First-principles data

Compound & System & Functional & Remark & Result \\
\hline
diamond(111) with complete H termination of the top C atoms, one H each & ordered monolayer of the alkene C12H7F17 (C-H* + R-CH=CH2 → C-CH2CH2R*, R = 1H,1H,2H,2H-perfluorodecyl) & rev-vdW-DF2 & this kind of calculation missed its lab check & packing density with the lowest energy per molecule among 2.61, 3.04 and 3.65 3.04 molecules/nm² \\
(111) face of bare platinum & ordered monolayer of C6H6O (R-OH → RO* + ½ H2, R = phenyl) & r2SCAN+rVV10 on rev-vdW-DF2 geometries & this kind of calculation missed its lab check & packing density with the lowest energy per molecule among 3.75, 4.28 and 5 3.75 molecules/nm² \\
clean (111) facet of Cu2O & ordered monolayer of the carboxylic acid C8H8O2 (R-COOH → RCOO* + H*, R = benzyl, H* on a surface anion) & r2SCAN+rVV10 on rev-vdW-DF2 geometries & this kind of calculation missed its lab check; a non-stoichiometric surface may be more stable; at one density or more, not every molecule is bonded to the surface; at one density or more, protons moved, so the layer isn't quite the equation's product; at one density or more, includes a rearrangement of the surface & optimal packing density in terms of energy per molecule, comparing 3.23 and 4.84 3.23 molecules/nm² \\
bare monoclinic ZrO2(001) & ordered monolayer of the amine C6H7N (R-NH2 → RNH2*, R = phenyl) & BEEF-vdW on rev-vdW-DF2 geometries & this kind of calculation missed its lab check; at one density or more, includes a rearrangement of the surface & optimal packing density in terms of energy per molecule, comparing 2.48 and 3.73 2.48 molecules/nm² \\
hydroxylated α-Al2O3(1-102), with 4.1 terminal OH and 4.1 bridging OH per nm² & ordered monolayer of the aminosilane C12H29NSi (O-H* + R-SiMe2(NMe2) → O-SiMe2R* + HNMe2, R = octyl) & BEEF-vdW on rev-vdW-DF2 geometries & this kind of calculation missed its lab check & optimal packing density in terms of energy per molecule, comparing 2.05 and 2.74 2.05 molecules/nm² \\
clean (110) facet of RuO2 & ordered monolayer of the phosphonic acid C4H11O3P (R-PO(OH)2 → RPO3H* + H*, R = butyl, H* on a surface anion) & r2SCAN+rVV10 on rev-vdW-DF2 geometries & this kind of calculation missed its lab check; r2SCAN+rVV10's magnetism here may be an artefact; at one density or more, not every molecule is bonded to the surface; at one density or more, a proton has passed between the heads, so the equation gives their average form; at one density or more, without spin, though the layer may be magnetic & packing density with the lowest energy per molecule among 2.55, 3.4 and 5.1 2.55 molecules/nm² \\
bare WC(0001), ending in W & ordered monolayer of the phosphonic acid C4H11O3P (R-PO(OH)2 → RPO3H* + ½ H2, R = butyl) & optB88-vdW on rev-vdW-DF2 geometries & this kind of calculation missed its lab check & packing density with the lowest energy per molecule among 3.42, 3.9 and 4.55 4.55 molecules/nm² \\
pristine (110) surface of rutile TiO2 & ordered monolayer of the thiol C6H5F9S (R-SH → RS* + H*, R = 1H,1H,2H,2H-perfluorohexyl, H* on a surface anion) & BEEF-vdW on rev-vdW-DF2 geometries & this kind of calculation missed its lab check; sensitive to the slab's thickness; at one density or more, protons moved, so the layer isn't quite the equation's product & packing density with the lowest energy per molecule among 2.09, 2.61 and 3.49 2.09 molecules/nm² \\
clean (100) facet of TiC & ordered monolayer of the phosphonic acid C8H19O3P (R-PO(OH)2 → RPO3H* + ½ H2, R = octyl) & rev-vdW-DF2 & this kind of calculation missed its lab check & packing density with the lowest energy per molecule among 3.06, 3.57 and 4.29 3.57 molecules/nm² \\
clean (110) facet of RuAl & ordered monolayer of the sulfonic acid C12H26O3S (R-SO3H → RSO3* + ½ H2, R = dodecyl) & r2SCAN+rVV10 on rev-vdW-DF2 geometries & this kind of calculation missed its lab check; r2SCAN+rVV10's magnetism here may be an artefact & optimal packing density in terms of energy per molecule, comparing 3.19 and 3.99 3.19 molecules/nm² \\
(111) face of bare nickel & ordered monolayer of the carboxylic acid C12H25NO2 (R-COOH → RCOO* + ½ H2, R = 11-aminoundecyl) & r2SCAN+rVV10 on rev-vdW-DF2 geometries & this kind of calculation missed its lab check & packing density with the lowest energy per molecule among 3.85, 4.81 and 5.5 4.81 molecules/nm² \\
bare Ag(111) & ordered monolayer of the carboxylic acid C12H25NO2 (R-COOH → RCOO* + ½ H2, R = 11-aminoundecyl) & rev-vdW-DF2 & this kind of calculation missed its lab check & packing density with the lowest energy per molecule among 3.97, 4.63 and 5.56 5.56 molecules/nm² \\
clean (110) facet of NiAl & ordered monolayer of the phosphonic acid C8H19O3P (R-PO(OH)2 → RPO3H* + ½ H2, R = octyl) & rev-vdW-DF2 & this kind of calculation missed its lab check & optimal packing density in terms of energy per molecule, comparing 3.46 and 4.33 4.33 molecules/nm² \\
(111) face of bare iridium & ordered monolayer of the carboxylic acid C12H22O2 (R-COOH → RCOO* + ½ H2, R = undec-10-enyl) & optB88-vdW on rev-vdW-DF2 geometries & this kind of calculation missed its lab check & packing density with the lowest energy per molecule among 3.93, 4.49 and 5.24 4.49 molecules/nm² \\
fully OH-capped 4H-SiC(0001) surface, one OH per topmost Si & ordered monolayer of the aminosilane C16H21NSi (O-H* + R-SiMe2(NMe2) → O-SiMe2R* + HNMe2, R = biphenyl-4-yl) & r2SCAN+rVV10 on rev-vdW-DF2 geometries & this kind of calculation missed its lab check; on the hexagonally stacked one of this polytype's two terraces; at one density or more, the reference surface relaxed to a lower form & packing density with the lowest energy per molecule among 2.04, 2.44 and 3.05 2.04 molecules/nm² \\
bare Au(111) & ordered monolayer of the alcohol C8H18O (R-OH → RO* + ½ H2, R = octyl) & optB88-vdW on rev-vdW-DF2 geometries & this kind of calculation missed its lab check; without the herringbone reconstruction & packing density with the lowest energy per molecule among 3.92, 4.58 and 5.49 4.58 molecules/nm² \\